Calculated properties

1. B20 CoSi in P213, +1% biaxial strain in the (111) plane: DFT (LDA) computed band gap 0.00 eV